Computed values

Formula, Symmetry, Functional, Wavelength (dip in reflectance) [nm], Reflectance (dip in reflectance) [%]
CaPd2Al, No. 166, DFT (r2SCAN), 510, 46
Sr2Ag3Al4Sn, No. 115, DFT (r2SCAN), 480, 52
LaNiO3, No. 221, r2SCAN+U, 540, 12
Zr6InBi2, No. 189, DFT (r2SCAN), 520, 40
Ca2InSi2, No. 127, DFT (r2SCAN), 610, 42
Mg4Pd3Cu, No. 166, DFT (r2SCAN), 490, 52
rutile MoO2, No. 136, r2SCAN+U, 480, 8
Zn2Al7, No. 162, DFT (r2SCAN), 720, 84
HfCo4Zn, F-43m, DFT (r2SCAN), 480, 50
CaHf2Rh3, No. 123, DFT (r2SCAN), 460, 32
Hf2ZrRhAu2Al3, No. 38, DFT (r2SCAN), 510, 45
Th2Al, No. 140, DFT (r2SCAN), 600, 72